Calculations on MoSi₈Ta₅ [Amm2] with DFT-PBEsol yield a density of electronic states g(E) within roughly 0.4 eV on either side of the Fermi level of 0.408 states/eV per atom.
With DFT-r2SCAN, we obtain for K2SI3Br3 [Fmm2] (+0.8% biaxial strain in the (001) plane) an atomic volume of 35.5 Å³/atom.
With PBEsol+D3(BJ), we obtain for C10H2F4O2Se [P-1] an atomic volume of 11.4 Å³/atom.
Calculations on MoAu5 [P2/m] (+1.6% biaxial strain in the (001) plane) with DFT-PBEsol yield a density of electronic states g(E) within roughly 0.4 eV on either side of the Fermi level of 0.767 states/eV per atom, a maximum atom-resolved spin moment of 1.341 μ_B, a strain energy Es of 1.840 meV per atom and an average in-plane normal stress (+ tensile, − compressive) of 1.192 GPa.